DFT results

[SevenNet-0 (machine-learned potential)] O4SiZn2-II, -2% isotropic strain within the (001) plane: energy relative to the unstrained cell = 3.599 meV/atom, mean in-plane stress, positive in tension = -2.357 GPa
[r2SCAN] BaHf2O6Sr in Pmm2, +3% isotropic strain within the (100) plane: energy relative to the unstrained cell = 27.57 meV/atom, mean in-plane stress, positive in tension = 9.113 GPa
[MACE-MPA-0 (machine-learned potential)] ordered SnSe0.2Te0.8 in R-3m, (0001)-plane biaxial strain: +1%, cell clamped out of plane: energy relative to the unstrained cell = 1.693 meV/atom, mean in-plane stress, positive in tension = 0.844 GPa
[PET-OMAD-S (machine-learned potential)] reidite (O4SiZr) in I4_1/a, +1% isotropic strain within the (100) plane: energy relative to the unstrained cell = 2.244 meV/atom, mean in-plane stress, positive in tension = 3.630 GPa
[MACE-MPA-0 (machine-learned potential)] SeZn in R3m, +1% isotropic strain within the (0001) plane: energy relative to the unstrained cell = 1.758 meV/atom, mean in-plane stress, positive in tension = 1.167 GPa
[PET-MAD-S 1.6 (machine-learned potential)] TaTiCN in P4/mmm, +5.4% shear strain between [001] and [100]: energy relative to the unstrained cell = 12.68 meV/atom, shear stress = 7.272 GPa
[CHGNet 0.3.0 (machine-learned potential)] MoP in P-6m2, -0.75% biaxial strain in the (0001) plane: energy relative to the unstrained cell = 0.759 meV/atom, mean in-plane stress, positive in tension = -1.193 GPa
[PBE] ordered Al0.5In1.5O3 in R3, -2% isotropic strain within the (10-10) plane: energy relative to the unstrained cell = 8.407 meV/atom, mean in-plane stress, positive in tension = -5.466 GPa
[r2SCAN+rVV10] Co2MgO4 in Pmmn, -1.2% isotropic strain within the (100) plane: energy relative to the unstrained cell = 3.363 meV/atom, mean in-plane stress, positive in tension = -4.857 GPa
[PBE+D3] zinc-blende AlSb, +3% isotropic strain within the (001) plane: energy relative to the unstrained cell = 13.04 meV/atom, mean in-plane stress, positive in tension = 2.273 GPa
[PBEsol] Mg4I5Br3, sheet, +4.5% biaxial strain in its plane: energy relative to the unstrained cell = 20.89 meV/atom, mean in-plane stress, positive in tension = 1.483 N/m
[MEAM (force field)] hexagonal close-packed Li, (11-20)-plane biaxial strain: +3.6%, cell clamped out of plane: energy relative to the unstrained cell = 4.858 meV/atom, mean in-plane stress, positive in tension = 0.957 GPa